According to DFT-HSE06, GaAl7P2As6 (space group Pm, No. 6) has a cell length a of 6.883 Å, a b-axis lattice constant of 3.977 Å, a lattice constant c of 13.18 Å, a crystallographic density D_x of 3.599 g/cc, a mean nearest-neighbour distance of 2.416 Å and a lattice angle β of the conventional cell of 100.0 °.